With r2SCAN+rVV10, we obtain for the (110) surface of NiCu3 (P4/mmm) (8.8 Å film) an E_vac − EF of 4.8 eV.

Calculations on orthorhombic V2Pb3SrO8 (Amm2, no. 38) with DFT-HSE06 yield a maximum atom-resolved spin moment of 0.978 Bohr magnetons.

Calculations on substitutional P on the Sb site in trigonal PtBa6Sb2 (P31m, no. 157) (substitution level 1/6) with DFT-r2SCAN yield a N(E) within ~0.4 eV of EF of 0.857 states/eV per atom.

With DFT-PBEsol, we obtain for As substituting for N (next to 2 Al and 2 Ga) in InGaAl2N4 (Amm2) (1 in 32) a substitution energy E_sub of 2.2 eV.

Calculations on the orthorhombic IrV(100) surface (11.5 Å thick) with r2SCAN+SOC yield an E_vac − EF of 4.6 eV.

Calculations on the hexagonal Ni3Co4(0001) surface (P6_3/m, no. 176) (4.0 Å thick) with DFT-r2SCAN yield a N(E) within ~0.2 eV of EF of 0.968 states/eV per atom, a spin polarization near EF of -70.21 % and a maximum atom-resolved spin moment of 2.038 Bohr magnetons.

Calculations on Mg substituting for Hg in HgTe (P3221) (16.7% Mg) with DFT-HSE06 yield a calculated widest DOS gap near the Fermi level EF of 1.489 eV and a calculated HOMO-LUMO gap of 1.489 eV. Measurements on undoped HgTe (F-43m) find a band gap of 0.0 eV (300 K).

With PET-OMat-S (machine-learned potential), we obtain for hexagonal PtTi6Ge2 (P-62m, no. 189) (remark: without LO-TO splitting) a highest phonon wavenumber at q = 0 (without LO–TO splitting) of 289 cm-1.